WCrN2 (R3); DFT-PBEsol; density 12.19 g/cm³; mean distance to the nearest neighbour 2.059 Å; lattice constant a 4.789 Å; lattice constant c 16.29 Å; mean distance from Cr to its 6 nearest neighbours 2.077 Å
triclinic ordered Si1.5Ge0.5N2O (P1, No. 1); DFT-PBE; density 3.215 g/cm³; mean distance to the nearest neighbour 1.692 Å; lattice constant a 4.963 Å; lattice constant b 5.333 Å; lattice constant c 5.345 Å; mean distance from Si to its 4 nearest neighbours 1.716 Å
Tl4In4I3ClBr4 (I4mm); DFT-PBE; density 5.861 g/cm³; mean distance to the nearest neighbour 3.319 Å; lattice constant a 8.256 Å; lattice constant c 16.73 Å; mean distance from Cl to its 14 nearest neighbours 3.859 Å; mean distance from I to its 14 nearest neighbours 3.877 Å
orthorhombic TiNbHfGeO8 (P222, No. 16); DFT-PBEsol; density 7.174 g/cm³; mean distance to the nearest neighbour 1.901 Å; lattice constant a 4.848 Å; lattice constant b 4.921 Å; lattice constant c 5.044 Å; mean distance from Ti to its 4 nearest neighbours 1.951 Å
trigonal Al3In2ScN6 (P31m, No. 157); DFT-PBEsol; density 4.798 g/cm³; mean distance to the nearest neighbour 1.948 Å; lattice constant a 5.685 Å; lattice constant c 5.435 Å; mean distance from In to its 4 nearest neighbours 2.120 Å; mean distance from Sc to its 4 nearest neighbours 2.056 Å
monoclinic As2SeS2 (Cm, No. 8); PBE+D3(BJ); density 4.562 g/cm³; mean distance to the nearest neighbour 2.428 Å; lattice constant a 12.95 Å; lattice constant b 3.628 Å; lattice constant c 9.118 Å; β of the conventional cell 95.33 °
monoclinic ordered Hf0.5Ti0.5O2 (Pc, No. 7); DFT-PBE; density 7.244 g/cm³; mean distance to the nearest neighbour 1.923 Å; lattice constant a 4.983 Å; lattice constant b 4.995 Å; lattice constant c 5.383 Å; β of the conventional cell 96.57 °; vs experimental value: Hf0.5Ti0.5O2 (Pbcn): density 7.21 g/cm³
monoclinic ordered Cd0.25Zn0.75S0.75Te0.125Se0.125 (Pm, No. 6); DFT-PBEsol; density 4.788 g/cm³; mean distance to the nearest neighbour 2.374 Å; lattice constant a 6.841 Å; lattice constant b 3.954 Å; lattice constant c 13.22 Å; β of the conventional cell 99.89 °
trigonal ordered In2Sc0.5Al0.5AsN2 (P3m1, No. 156); DFT-PBEsol; density 5.734 g/cm³; mean distance to the nearest neighbour 2.210 Å; lattice constant a 3.608 Å; lattice constant c 18.93 Å; mean distance from N to its nearest neighbour 2.138 Å; mean distance from As to its nearest neighbour 2.529 Å
trigonal Ru3TiSc2 (P-3m1, No. 164); DFT-PBEsol; density 8.010 g/cm³; mean distance to the nearest neighbour 2.670 Å; lattice constant a 4.410 Å; lattice constant c 5.428 Å; mean distance from Sc to its 8 nearest neighbours 2.712 Å; mean distance from Ti to its 8 nearest neighbours 2.692 Å
tetragonal Pb2Sr3Ba3SO (I-42m, No. 121); DFT-PBE; density 5.274 g/cm³; mean distance to the nearest neighbour 2.950 Å; lattice constant a 7.968 Å; lattice constant c 22.56 Å; mean distance from O to its 6 nearest neighbours 2.697 Å; mean distance from S to its 6 nearest neighbours 2.941 Å
AlBN2 (P-4m2); DFT-PBE; density 3.334 g/cm³; mean distance to the nearest neighbour 1.703 Å; mean distance from B to its 4 nearest neighbours 1.654 Å; mean distance from Al to its 4 nearest neighbours 1.850 Å